Computed values

magnesia, F interstitial, at the lowest point of the migration energy curve / r2SCAN (remark: not checked against measurements) / lowest principal value of the elastic dipole (positive if it expands the crystal) (charge +1, Fermi level at the valence band top) 11.4 eV / middle principal value of the elastic dipole (positive if it expands the crystal) (charge +1, Fermi level at the valence band top) 14.5 eV / highest principal value of the elastic dipole (positive if it expands the crystal) (charge +1, Fermi level at the valence band top) 21.9 eV
3C-carborundum (F-43m, #216), H interstitial, at the lowest point of the migration energy curve / r2SCAN (remark: not checked against measurements) / lowest principal value of the elastic dipole (positive if it expands the crystal) (charge +1, Fermi level at the valence band top) -1.0 eV / middle principal value of the elastic dipole (positive if it expands the crystal) (charge +1, Fermi level at the valence band top) 4.4 eV / highest principal value of the elastic dipole (positive if it expands the crystal) (charge +1, Fermi level at the valence band top) 5.8 eV
gallium(III) arsenide, Sn interstitial, at the lowest point of the migration energy curve / r2SCAN (remark: a rival form or path lies close; this method missed its lab check) / lowest principal value of the elastic dipole (positive if it expands the crystal) (charge +2, Fermi level at the valence band top) 15.4 eV / middle principal value of the elastic dipole (positive if it expands the crystal) (charge +2, Fermi level at the valence band top) 15.7 eV / highest principal value of the elastic dipole (positive if it expands the crystal) (charge +2, Fermi level at the valence band top) 15.7 eV
monoclinic HfO2 (P21/c), interstitial Mn, in the lowest form on its migration path / r2SCAN (remark: a rival form or path lies close; the supercell may bias an open shell's anisotropy; not checked against measurements) / lowest principal value of the elastic dipole (positive if it expands the crystal) (charge +3, Fermi level at the valence band top) 1.1 eV / middle principal value of the elastic dipole (positive if it expands the crystal) (charge +3, Fermi level at the valence band top) 12.3 eV / highest principal value of the elastic dipole (positive if it expands the crystal) (charge +3, Fermi level at the valence band top) 19.6 eV
aluminium nitride, Zr dopant on an Al site neighboring a H interstitial, lowest-energy configuration for each charge state / r2SCAN (remark: not checked against measurements) / lowest principal value of the elastic dipole (positive if it expands the crystal) (charge -1, Fermi level at the valence band top) 7.5 eV / middle principal value of the elastic dipole (positive if it expands the crystal) (charge -1, Fermi level at the valence band top) 22.2 eV / highest principal value of the elastic dipole (positive if it expands the crystal) (charge -1, Fermi level at the valence band top) 24.6 eV
gallium(III) nitride, B dopant on a Ga site neighboring a native N interstitial, lowest-energy configuration for each charge state / DD-r²SCAN (remark: not checked against measurements) / lowest principal value of the elastic dipole (positive if it expands the crystal) (charge -1, Fermi level at the valence band top) -8.3 eV / middle principal value of the elastic dipole (positive if it expands the crystal) (charge -1, Fermi level at the valence band top) -8.0 eV / highest principal value of the elastic dipole (positive if it expands the crystal) (charge -1, Fermi level at the valence band top) 12.9 eV
β-trisilicon tetranitride (P6_3/m, #176), Pd dopant on a Si site, lowest-energy configuration for each charge state / DD-r²SCAN (remark: the spin is unsure; the supercell may bias an open shell's anisotropy; not checked against measurements) / lowest principal value of the elastic dipole (positive if it expands the crystal) (charge 0) 4.2 eV / middle principal value of the elastic dipole (positive if it expands the crystal) (charge 0) 14.7 eV / highest principal value of the elastic dipole (positive if it expands the crystal) (charge 0) 19.9 eV
α-aluminium oxide, Li dopant on an Al site, lowest-energy configuration for each charge state / r2SCAN (remark: not checked against measurements) / lowest principal value of the elastic dipole (positive if it expands the crystal) (charge -2, Fermi level at the valence band top) -3.9 eV / middle principal value of the elastic dipole (positive if it expands the crystal) (charge -2, Fermi level at the valence band top) 12.5 eV / highest principal value of the elastic dipole (positive if it expands the crystal) (charge -2, Fermi level at the valence band top) 12.5 eV